Within r²SCAN, orthorhombic barium strontium oxide Ba$_2$SrO$_3$ in Fddd, no. 70 is found to have a pressure coefficient of the band gap dE_g/dP of -35.2 meV/GPa, a calculated band gap volume deformation potential of 2.80 eV, a calculated slope of the minimum direct gap vs. ln(V/V$_0$) of 2.75 eV and a bulk modulus of 79.7 GPa.
Within r²SCAN, BiRhO3 in Cmcm is found to have a pressure coefficient of the band gap dE_g/dP of 2.8 meV/GPa, a calculated band gap volume deformation potential of -0.42 eV, a calculated slope of the minimum direct gap vs. ln(V/V$_0$) of -1.89 eV and a bulk modulus of 149 GPa.
Within r²SCAN, cubic aluminum chromium sulfide AlCr$_5$S$_8$ in F$\bar{4}$3m, no. 216 is found to have a pressure coefficient of the band gap dE_g/dP of -32.2 meV/GPa, a calculated band gap volume deformation potential of 3.08 eV, a calculated slope of the minimum direct gap vs. ln(V/V$_0$) of -1.07 eV, a fractional change in magnetic moment per fractional change in volume of 0.31 and a bulk modulus of 95.5 GPa.
orthorhombic barium zinc iridium oxide Ba$_4$ZnIr$_2$O$_{10}$ in Cmc2$_1$, no. 36 was studied in r²SCAN, where its pressure coefficient of the band gap dE_g/dP equals -0.6 meV/GPa, its calculated band gap volume deformation potential equals 0.06 eV, its calculated slope of the minimum direct gap vs. ln(V/V$_0$) equals 0.01 eV, its fractional change in magnetic moment per fractional change in volume equals 0.19 and its bulk modulus equals 91.9 GPa.
monoclinic C$_4$H$_{10}$CdCl$_4$F$_6$N$_2$ in C2/c, no. 15 was studied in r2SCAN+rVV10, where its pressure coefficient of the band gap dE_g/dP equals 83.1 meV/GPa, its calculated band gap volume deformation potential equals -1.33 eV, its calculated slope of the minimum direct gap vs. ln(V/V$_0$) equals -1.33 eV and its bulk modulus equals 16.0 GPa.
Within r2SCAN+rVV10, cubic Na$_3$SbTe$_3$ in P2$_1$3, no. 198 is found to have a pressure coefficient of the band gap dE_g/dP of -57.6 meV/GPa, a calculated band gap volume deformation potential of 1.06 eV, a calculated slope of the minimum direct gap vs. ln(V/V$_0$) of 1.17 eV and a bulk modulus of 18.4 GPa.
Within r2SCAN+U, NiV2Te2O10 in P-1 is found to have a pressure coefficient of the band gap dE_g/dP of -27.6 meV/GPa, a calculated band gap volume deformation potential of 1.80 eV, a fractional change in magnetic moment per fractional change in volume of 0.02 and a bulk modulus of 65.3 GPa.
monoclinic CsV$_3$[BP$_2$O$_8$(OH)$_2$]$_2$·2H$_2$O in C2/m, no. 12 was studied in r2SCAN+U, where its pressure coefficient of the band gap dE_g/dP equals 50.8 meV/GPa, its calculated band gap volume deformation potential equals -3.70 eV, its calculated slope of the minimum direct gap vs. ln(V/V$_0$) equals -3.76 eV, its fractional change in magnetic moment per fractional change in volume equals 0.06 and its bulk modulus equals 72.9 GPa.
C8H16Mn3N6O16 in P-1 was studied in r2SCAN+U+rVV10, where its pressure coefficient of the band gap dE_g/dP equals -152 meV/GPa, its calculated band gap volume deformation potential equals 3.84 eV, its calculated slope of the minimum direct gap vs. ln(V/V$_0$) equals 4.04 eV, its fractional change in magnetic moment per fractional change in volume equals 0.01 and its bulk modulus equals 25.3 GPa.
Within r2SCAN+rVV10, monoclinic C$_2$H$_6$NaO$_3$PSe in P2$_1$/c, no. 14 is found to have a pressure coefficient of the band gap dE_g/dP of -176 meV/GPa, a calculated band gap volume deformation potential of 1.42 eV, a calculated slope of the minimum direct gap vs. ln(V/V$_0$) of 1.42 eV and a bulk modulus of 8.1 GPa.
BaCoTaO5 in C2/c was studied in r2SCAN+U, where its pressure coefficient of the band gap dE_g/dP equals -1.0 meV/GPa, its calculated band gap volume deformation potential equals 0.10 eV, its fractional change in magnetic moment per fractional change in volume equals 0.01 and its bulk modulus equals 101 GPa.
Within r²SCAN, tetragonal barium lanthanum bismuth oxide Ba$_2$LaBiO$_6$ in I4/m, no. 87 is found to have a pressure coefficient of the band gap dE_g/dP of 34.4 meV/GPa, a calculated band gap volume deformation potential of -3.89 eV, a calculated slope of the minimum direct gap vs. ln(V/V$_0$) of -6.84 eV and a bulk modulus of 113 GPa.